Simulation summary

Compound  Case  Theory  Result
an intermediate of the gas-phase ligand exchange TiF4 + AlH(CH3)2 → TiHF3 + Al(CH3)2F  singlet, with both the old and the new bonds  ωB97X-D3(BJ)  d(Ti–F) for the bond broken by the reaction 2.01 Å; Ti-F Mayer bond order (bond broken by the reaction) 0.38; d(Al–H) for the bond broken by the reaction 1.77 Å; Al-H Mayer bond order (bond broken by the reaction) 0.37; r(Ti–H) for the bond made in the reaction 1.80 Å; titanium-hydrogen bond order from Mayer analysis for the bond that the reaction forms 0.60
gaseous TiFCl3  name: trichlorofluorotitanium  ωB97X-D3(BJ)  Ti–F distance 1.732 Å; titanium–chlorine distance (centre to ligand) 2.162 Å; angle between two Ti–Cl bonds 110 deg; Cl–Ti–F interatomic angle 109 deg